crystal  symmetry  case  method  remark  result
rock-salt SnTe  Fm-3m  Ta substituting for Sn, 1 in 16  DFT (LDA)  doubtful: the moment doesn't fit the electron count, so bands are partly filled on this k-mesh  net spin magnetization integrated over the cell 2.086 Bohr magnetons; highest spin magnetic moment among all atomic sites 1.791 Bohr magnetons
Ba2ZnN2  I4/mmm  neutral O interstitial, 25-atom cell  DFT (LDA)  -  net spin magnetization integrated over the cell 1.903 Bohr magnetons; highest spin magnetic moment among all atomic sites 0.308 Bohr magnetons
pyrite platinum dinitride  -  Ni_N, substitution level 1/16  rVV10  -  net spin magnetization integrated over the cell 1 Bohr magnetons; highest spin magnetic moment among all atomic sites 0.470 Bohr magnetons
wurtzite indium mononitride  -  Fe_In, substitution level 1/18  DFT-r2SCAN  -  net spin magnetization integrated over the cell 4.996 Bohr magnetons; highest spin magnetic moment among all atomic sites 3.882 Bohr magnetons
MnFe2Al  I4/mmm, no. 139  Zn_Al, substitution level 1/8  DFT-PBEsol  doubtful: the moment doesn't fit the electron count, so bands are partly filled on this k-mesh  net spin magnetization integrated over the cell 0.549 Bohr magnetons; highest spin magnetic moment among all atomic sites 2.161 Bohr magnetons
Mn4SnO8  C2/m, no. 12  S_O (site 2 of 3), substitution level 1/16  r²SCAN+rVV10  not the ground state  net spin magnetization integrated over the cell 32 Bohr magnetons; highest spin magnetic moment among all atomic sites 3.552 Bohr magnetons
potassium tantalum oxide  Pm-3m, no. 221  W_Ta, substitution level 1/8  DFT (LDA)  doubtful  net spin magnetization integrated over the cell 0.006 Bohr magnetons; highest spin magnetic moment among all atomic sites 0.001 Bohr magnetons
MnCuGa  P6_3/mmc, no. 194  Fe_Cu, substitution level 1/12  BEEF-vdW  doubtful  net spin magnetization integrated over the cell 35.59 Bohr magnetons
BaCrSeO6  C2, no. 5  Cu_i^×, simulation box of 27 atoms  PBEsol+U  doubtful  net spin magnetization integrated over the cell 7 Bohr magnetons; highest spin magnetic moment among all atomic sites 2.792 Bohr magnetons
Ag2Cu2TiS4  I-42m, no. 121  Al_Ti, substitution level 1/4  DFT-PBEsol  doubtful  net spin magnetization integrated over the cell 0.248 Bohr magnetons; highest spin magnetic moment among all atomic sites 0.022 Bohr magnetons
IrTe6I3  R-3c, no. 167  Fe_Ir, substitution level 1/4  r²SCAN+rVV10  -  net spin magnetization integrated over the cell 1 Bohr magnetons; highest spin magnetic moment among all atomic sites 1.633 Bohr magnetons
KFeSSe  P2, no. 3  V_K^× (site 1 of 2), simulation box of 48 atoms  DFT-r2SCAN  doubtful  net spin magnetization integrated over the cell 0.086 Bohr magnetons; highest spin magnetic moment among all atomic sites 3.336 Bohr magnetons
KLi6BiO6  R-3m, no. 166  Si_Bi, substitution level 1/4  DFT-r2SCAN  -  net spin magnetization integrated over the cell 1 Bohr magnetons; highest spin magnetic moment among all atomic sites 0.134 Bohr magnetons
SrInP  P3m1  neutral P vacancy, 27-atom cell  DFT-PBEsol  doubtful  net spin magnetization integrated over the cell 0.245 Bohr magnetons; highest spin magnetic moment among all atomic sites 0.010 Bohr magnetons
beryllium selenide  P4/nmm, no. 129  Sb_Se, substitution level 1/16  r²SCAN-L  -  net spin magnetization integrated over the cell 0.999 Bohr magnetons; highest spin magnetic moment among all atomic sites 0.208 Bohr magnetons
Rb3NaW2O8  P-3m1, no. 164  As_O (2-fold site), substitution level 1/16  DFT-r2SCAN  -  net spin magnetization integrated over the cell 1 Bohr magnetons; highest spin magnetic moment among all atomic sites 0.413 Bohr magnetons